Calculated properties

Task: estimate the r2SCAN on HSE06 geometries result for Co on Ti's site in anatase TiO2 in I41/amd (charge +1, spin 1, about Cs symmetry, nucleus: O with 1 Co at 1.85 Å and 2 Ti at 1.97 Å, 1.85 Å from the atom with the most spin) (remark: a lower, rearranged state exists).
Answer: quadrupole coupling eQVzz/h of ¹⁷O -5.39 MHz and net spin on the atom (in its Voronoi cell) 0.056 electrons

Task: estimate the r2SCAN on HSE06 geometries result for the (Sr_Hf–W_Hf) defect complex in baddeleyite-type HfO2 (charge -2, spin 1, about C1 symmetry, nucleus: O with 2 Hf at 2.04 to 2.09 Å and 1 W at 2.08 Å, 2.08 Å from the atom with the most spin).
Answer: quadrupole coupling eQVzz/h of ¹⁷O -2.83 MHz and net spin on the atom (in its Voronoi cell) 0.079 electrons

Task: estimate the r2SCAN on HSE06 geometries result for N on O's site next to Na on Mg's site in MgO in Fm-3m (charge +3, spin 1/2, about C1 symmetry, nucleus: O with 1 N at 1.36 Å, 3 Mg at 2.12 to 2.34 Å and 1 Na at 2.21 Å, 1.36 Å from the atom with the most spin).
Answer: quadrupole coupling eQVzz/h of ¹⁷O -13.1 MHz and net spin on the atom (in its Voronoi cell) 0.162 electrons

Task: estimate the r2SCAN on HSE06 geometries result for the (Hf_Ga–Mg_Ga) defect complex in beta-Ga2O3 in C2/m (charge +1, spin 1/2, on the Ga site with 6 O at a mean 2.00 Å and the Ga site with 6 O at a mean 2.00 Å, about C1 symmetry, nucleus: O with 2 Ga at 1.92 to 2.09 Å and 1 Mg at 2.12 Å, with the most spin).
Answer: quadrupole coupling eQVzz/h of ¹⁷O -10.9 MHz and net spin on the atom (in its Voronoi cell) 0.725 electrons

Q: What does r2SCAN on HSE06 geometries give for the (C_O–Y_Zr) defect complex in monoclinic ZrO2 in P2_1/c (charge +2, spin 1/2, on the O site with 3 Zr at a mean 2.09 Å, about C1 symmetry, nucleus: O with 4 Zr at 2.13 to 2.32 Å, 2.59 Å from the atom with the most spin)?
A: The quadrupole coupling eQVzz/h of ¹⁷O is -1.00 MHz and the net spin on the atom (in its Voronoi cell) is 0.018 electrons.

Task: estimate the r2SCAN on HSE06 geometries result for the (Hf_Al–Mg_Al) defect complex in theta-Al2O3 (charge -1, spin 1/2, on the Al site with 6 O at a mean 1.93 Å and the Al site with 6 O at a mean 1.93 Å, about C1 symmetry, nucleus: O with 3 Al at 1.78 to 1.83 Å, 3.18 Å from the atom with the most spin).
Answer: quadrupole coupling eQVzz/h of ¹⁷O 3.36 MHz and net spin on the atom (in its Voronoi cell) 0.083 electrons

Q: What does r2SCAN on HSE06 geometries give for Ir_In in bixbyite In2O3 (charge +2, spin 1, on the In site with 6 O at a mean 2.18 Å, about Ci symmetry, nucleus: O with 1 Ir at 2.01 Å and 3 In at 2.23 to 2.28 Å, 2.01 Å from the atom with the most spin, mean of 2 alike)?
A: The quadrupole coupling eQVzz/h of ¹⁷O is -4.93 MHz and the net spin on the atom (in its Voronoi cell) is 0.041 electrons.

Task: estimate the r2SCAN on HSE06 geometries result for Co_Hf in ordered Hf0.5Zr0.5O2 in Pc (polar orthorhombic phase, Hf and Zr in alternate (001) planes, charge -3, spin 1, about C1 symmetry, nucleus: O with 2 Zr at 2.09 to 2.14 Å and 1 Hf at 2.16 Å, 2.42 Å from the atom with the most spin).
Answer: quadrupole coupling eQVzz/h of ¹⁷O -1.04 MHz and net spin on the atom (in its Voronoi cell) 0.013 electrons

Q: What does DD-PBE0 on HSE06 geometries give for the (Ga_Si–K_i) defect complex in low quartz (SiO2) (charge +1, spin 1/2, about C1 symmetry, nucleus: O with 1 Si at 1.62 Å, 1 Ga at 1.81 Å and 1 K at 2.77 Å, 2.47 Å from the atom with the most spin) (remark: HSE06, which gave the structure, may spread the hole too far; the sign means little, as η is near 1)?
A: The quadrupole coupling eQVzz/h of ¹⁷O is 3.72 MHz.

Q: What does r2SCAN on HSE06 geometries give for the (N_O–W_In) defect complex in InGaZnO4 (indium gallium zinc oxide) in P2/m (Ga and Zn ordered in rows, charge +1, spin 1/2, on the In site with 6 O at a mean 2.19 Å and the O site with 1 Ga and 3 In at a mean 2.15 Å, about Cs symmetry, nucleus: O with 1 W at 2.02 Å, 1 Zn at 2.04 Å and 2 In at 2.22 to 2.23 Å, 2.02 Å from the atom with the most spin, mean of 2 alike) (remark: sensitive to the k-mesh; the sign means little, as η is near 1)?
A: The quadrupole coupling eQVzz/h of ¹⁷O is -1.08 MHz.

Q: What does r2SCAN on HSE06 geometries give for Re on Sn's site in rutile SnO2 in P42/mnm (charge +2, spin 1/2, about D2h symmetry, nucleus: O with 3 Sn at 2.05 to 2.10 Å, 3.78 Å from the atom with the most spin, mean of 4 alike)?
A: The quadrupole coupling eQVzz/h of ¹⁷O is 6.61 MHz and the net spin on the atom (in its Voronoi cell) is 0.012 electrons.

Task: estimate the r2SCAN on HSE06 geometries result for the (F_O–F_O) defect complex in α-quartz GeO2 (charge +1, spin 1/2, about C1 symmetry, nucleus: O with 2 Ge at 1.74 to 1.76 Å, 3.07 Å from the atom with the most spin) (remark: this charge is never the stable one).
Answer: quadrupole coupling eQVzz/h of ¹⁷O -7.17 MHz and net spin on the atom (in its Voronoi cell) 0.028 electrons

Task: estimate the r2SCAN on HSE06 geometries result for Ir_Ti in tetragonal SrTiO3 (charge 0, spin 1/2, about C1 symmetry, nucleus: O with 2 Ti at 1.89 to 2.03 Å and 2 Sr at 2.67 to 2.69 Å, 4.26 Å from the atom with the most spin) (remark: some of the distortion may be the host's own).
Answer: quadrupole coupling eQVzz/h of ¹⁷O -0.85 MHz and net spin on the atom (in its Voronoi cell) 0.010 electrons

Q: What does DD-PBE0 on HSE06 geometries give for Tc substituting for Zn in zincite (zinc monoxide) (charge +2, spin 1/2, about Cs symmetry, nucleus: O with 3 Zn at 1.95 to 1.97 Å and 1 Tc at 2.15 Å, 2.15 Å from the atom with the most spin) (remark: the ground state is unsure)?
A: The quadrupole coupling eQVzz/h of ¹⁷O is 0.65 MHz and the net spin on the atom (in its Voronoi cell) is 0.011 electrons.

Task: estimate the r2SCAN on HSE06 geometries result for Zn_La in hexagonal La2O3 (charge +2, spin 3/2, about C3v symmetry, nucleus: O with 4 La at 2.29 to 2.47 Å, 4.93 Å from the atom with the most spin, mean of 3 alike) (remark: a lower, rearranged state exists; the ground state is unsure).
Answer: quadrupole coupling eQVzz/h of ¹⁷O -0.33 MHz and net spin on the atom (in its Voronoi cell) 0.031 electrons

Q: What does r2SCAN on HSE06 geometries give for the (F_O–P_Si) defect complex in zircon-type HfSiO4 (charge +1, spin 1/2, about Cs symmetry, nucleus: O with 1 P at 1.54 Å and 2 Hf at 2.20 to 2.41 Å, 1.54 Å from the atom with the most spin, mean of 2 alike) (remark: this charge is never the stable one)?
A: The quadrupole coupling eQVzz/h of ¹⁷O is -5.18 MHz and the net spin on the atom (in its Voronoi cell) is 0.087 electrons.